Formula, Space group, Theory, K_0 [GPa]
V6CN2, P312, HSE06, 302